Calculated properties

Q: What does DFT-PBEsol give for HfPd<sub>2</sub>Te<sub>6</sub> [R-3, No. 148] (remark: doubtful: the cell and its end members may not have kept one structure)?
A: The mixing enthalpy with respect to P-3m1 PdTe<sub>2</sub> and P-3m1 HfTe<sub>2</sub> is 130.8 meV/atom.

Task: estimate the WC result for Hf2PdTe6 [R-3] (remark: doubtful: it includes the strain energy of another functional's geometry).
Answer: mixing enthalpy with respect to P-3m1 PdTe<sub>2</sub> and P-3m1 HfTe<sub>2</sub> 82.05 meV/atom